Calculated properties

When an O atom (of a hydroxyl; neighbours Zn at 2.05 Å (which has 4 O), In at 2.22 Å (5 O), In at 2.25 Å (6 O); H at 0.966 Å; 0.97 Å from the defect) at interstitial H (charge +1; as a hydroxyl; nearest metals Zn at 2.5 Å, In at 2.8 Å, In at 2.8 Å, Ga at 3.0 Å and In at 3.1 Å) in amorphous InGaZnO4 (cooled at 270 K/ps) is calculated with LAK on r²SCAN geometries (remark: such values missed their lab check; a learned potential made the glass), the quadrupole coupling C_Q of ¹⁷O is -6.69 MHz and the field-gradient asymmetry η is 0.21.
We ran HSE06 on r²SCAN geometries on an O atom (bonded to 2 In, 1 Ga and 1 Zn; 2.84 Å from the defect) at an O vacancy (charge +2; the missing O was bonded to 1 In, 1 Ga and 2 Zn; nearest metals Zn at 2.4 Å, In at 2.5 Å, Zn at 2.7 Å, Zn at 2.9 Å and Ga at 3.0 Å) in amorphous In-Ga-Zn oxide (In:Ga:Zn = 1:1:2) (remark: such values missed their lab check; a learned potential made the glass; includes a lasting rearrangement of the glass; the sign means little, as η is near 1) and found that its quadrupole coupling C_Q of ¹⁷O is -2.55 MHz.
We ran LAK on r²SCAN geometries on an O atom (bonded to 2 In and 2 Zn; 3.34 Å from the defect) at an O vacancy holding two H (charge +2; as one H on metal and a hydroxyl; the missing O was bonded to 3 In and 1 Zn; nearest metals Zn at 1.9 Å, In at 2.2 Å, In at 2.2 Å, In at 2.7 Å and Zn at 3.3 Å) in amorphous In-Zn oxide (In:Zn = 1:1) (remark: such values missed their lab check; a learned potential made the glass; the structure isn't a minimum in HSE06) and found that its quadrupole coupling C_Q of ¹⁷O is -2.62 MHz.
When an O atom (bonded to 2 In and 1 Ga at 1.89 to 2.23 Å) in a-In–Ga–Zn–O with cation ratio In:Ga:Zn = 2:1:3 (non-defective cell, melt-quench realization 2) is calculated with HSE06 on r²SCAN geometries (remark: such values missed their lab check; a learned potential made the glass), the quadrupole coupling C_Q of ¹⁷O is 5.27 MHz.
We ran LAK on r²SCAN geometries on an O atom (bonded to 1 In and 2 Ga; 3.14 Å from the defect) at interstitial H (charge -1; as H on metal; nearest metals Ga at 1.6 Å, Ga at 2.5 Å, Ga at 2.5 Å, In at 2.9 Å and Ga at 3.2 Å) in amorphous In-Ga oxide (In:Ga = 1:1) (remark: such values missed their lab check; a learned potential made the glass; usually not the lowest form at this charge) and found that its quadrupole coupling C_Q of ¹⁷O is 5.76 MHz.
When an O atom (bonded to 4 In; 3.91 Å from the defect) at interstitial H (charge -1; as a hydroxyl; nearest metals In at 2.6 Å, In at 2.7 Å, In at 2.8 Å, In at 2.8 Å and In at 3.1 Å) in amorphous In₂O₃ is calculated with LAK on r²SCAN geometries (remark: such values missed their lab check; a learned potential made the glass; it may ionize in a larger cell; metals trap two of the electrons, and in HSE06 such forms are almost never as stable as charge +1; includes a lasting rearrangement of the glass), the quadrupole coupling C_Q of ¹⁷O is -1.26 MHz.
We ran r2SCAN on an O atom (bonded to 4 Zn; 3.53 Å from the defect) at an O vacancy holding two H (charge +2; as one H on metal and a hydroxyl; the missing O was bonded to 1 In and 3 Zn; nearest metals Zn at 1.9 Å, Zn at 1.9 Å, In at 2.4 Å, Zn at 2.5 Å and Zn at 3.0 Å) in amorphous oxide of In and Zn in the atomic ratio 1:3 (remark: such values missed their lab check; a learned potential made the glass) and found that its quadrupole coupling C_Q of ¹⁷O is -1.49 MHz and its field-gradient asymmetry η is 0.77.
When an O atom (bonded to 3 Zn; to 1 In and 3 Zn without the defect; 3.46 Å from the defect) at interstitial H (charge +1; as a hydroxyl; nearest metals Zn at 2.3 Å, Zn at 2.4 Å, Zn at 2.4 Å, In at 2.5 Å and Zn at 2.6 Å) in a-In–Ga–Zn–O with cation ratio In:Ga:Zn = 1:1:4 is calculated with LAK on r²SCAN geometries (remark: such values missed their lab check; a learned potential made the glass; includes a lasting rearrangement of the glass), the quadrupole coupling C_Q of ¹⁷O is 2.94 MHz.
When an O atom (bonded to 3 Ga; 3.19 Å from the defect) at interstitial H (charge +1; as a hydroxyl; nearest metals Ga at 2.4 Å, Ga at 2.5 Å, Ga at 2.6 Å, Ga at 2.7 Å and Ga at 3.2 Å) in amorphous Ga₂O₃ is calculated with HSE06 on r²SCAN geometries (remark: such values missed their lab check; a learned potential made the glass), the quadrupole coupling C_Q of ¹⁷O is 6.10 MHz.
When an O atom (bonded to 1 In and 2 Ga; 2.81 Å from the defect) at interstitial H (charge +1; as a hydroxyl; nearest metals Ga at 2.5 Å, In at 2.7 Å, Ga at 2.8 Å, In at 3.1 Å and Ga at 3.2 Å) in amorphous In-Ga-Zn oxide (In:Ga:Zn = 1:4:1) is calculated with r2SCAN (remark: such values missed their lab check; a learned potential made the glass), the quadrupole coupling C_Q of ¹⁷O is 6.03 MHz and the field-gradient asymmetry η is 0.28.
When an O atom (bonded to 3 In and 1 Zn at 2.01 to 2.24 Å) in a-In–Ga–Zn–O with cation ratio In:Ga:Zn = 4:2:3 (non-defective cell, melt-quench realization 5) is calculated with r²SCAN with semicore states (remark: such values missed their lab check; a learned potential made the glass), the quadrupole coupling C_Q of ¹⁷O is 1.96 MHz.
We ran r2SCAN on an O atom (bonded to 3 In; to 4 In without the defect; 2.63 Å from the defect) at interstitial H (charge -1; as a hydroxyl; nearest metals In at 2.6 Å, Zn at 2.6 Å, In at 2.7 Å, In at 2.8 Å and Zn at 2.9 Å) in amorphous In-Ga-Zn oxide (In:Ga:Zn = 10:1:1) (remark: such values missed their lab check; a learned potential made the glass; it may ionize in a larger cell; metals trap two of the electrons, and in HSE06 such forms are almost never as stable as charge +1) and found that its quadrupole coupling C_Q of ¹⁷O is 4.98 MHz and its field-gradient asymmetry η is 0.28.